1. FrCdP in P4/nmm, (100) surface, 20.2 Å film: DFT (r2SCAN) valence band maximum below the vacuum level 2.94 eV
2. zirconium titanium silicide (Zr2TiSi2) in #127, (100) surface, 3.4 Å film: DFT (r2SCAN) workfunction 3.61 eV
3. Y3AsTe2 in P-3m1, Sc substituting for Y (next to 3 As and 3 Te), 1 in 12: DFT-PBEsol density of states within about 0.4 eV of the Fermi energy 0.490 states/eV per atom
4. intermetallic ZrTa2 in #194, substitutional tungsten on the tantalum site (W(Ta)) (6-fold site), 1 in 24: HISS density of states within about 0.4 eV of the Fermi energy 1.319 states/eV per atom